First-principles data

1. Ag8As [I4/mmm, No. 139], gold replacing silver (next to 10 Ag and 2 As), site fraction 1/24: HSE06 ΔE_sub -0.1 eV
2. SrIrSi [P4/nmm, No. 129], (100) slab, 10.2 Å thick film: HSE06 electron work function 3.2 eV
3. Cd3S2Te [P3m1, No. 156], (11-20) slab, 8.5 Å thick film: PET-OMat-S (machine-learned potential) surface energy per unit area 0.2 J/m^2
4. hcp Au [P63/mmc], (11-20) surface, 7.2 Å film: r2SCAN (remark: doubtful) DOS within ~0.2 eV of EF 0.264 states/eV per atom
5. MnPt3Cu [Cmcm, No. 63], (001) slab, 5.8 Å thick film: r2SCAN (remark: not the ground state) electron work function 5.0 eV
6. δ-Al3Ni2, lithium replacing aluminum (6-fold site), site fraction 1/18: r2SCAN DOS within ~0.4 eV of EF 0.304 states/eV per atom
7. ordered ScTa0.5Nb0.5Ge [P-4m2, No. 115], (001) slab, 22.1 Å thick film: v2-sregTM electron work function 2.7 eV
8. Ge4Si7C [R3], neutral Si vacancy (site 3 of 5), 24-atom cell, from the pure elements: HSE06 (remark: doubtful: it includes the strain energy of another functional's geometry) formation energy E_f 2.6 eV
9. Sc3Si [Pnma, No. 62], (001) slab, 8.4 Å thick film: MACE-MPA-0 (machine-learned potential) surface energy per unit area 1.3 J/m^2
10. CoAsS [Pmn2_1, No. 31], (010) slab, 13.6 Å thick film: r2SCAN DOS within ~0.2 eV of EF 0.174 states/eV per atom
11. ordered In0.2Ga0.4Al0.4N [Imm2, No. 44], neutral oxygen at an interstitial site, 30-atom supercell: PBEsol computed largest gap near EF 1.733 eV, computed HOMO-LUMO gap 1.733 eV
12. TaNbCSe2 [P3m1, No. 156], 2D sheet, number of layers: 1: rev-vdW-DF2 ΔEf -0.8 eV atom⁻¹
13. PtSnNb2S8 [Pm, No. 6], 2D sheet, number of layers: 1: LDA DOS within ~0.2 eV of EF 0.344 states/eV per atom
14. Zn3S2Te [P6_3mc, No. 186]: optPBE-vdW (remark: doubtful: the gap is so narrow that the bands may be inverted) electron band mass 0.11 m₀
15. In5AlAs6 [P3m1, No. 156]: HSE06+D3(BJ) computed largest gap near EF 0.665 eV, computed HOMO-LUMO gap 0.665 eV
16. ordered Ta0.125Nb0.875As0.25P0.75 [Cm, No. 8], neutral phosphorus-site vacancy (site 1 of 6), pure-element reservoirs, 32-atom supercell: PBEsol formation energy E_f 4.6 eV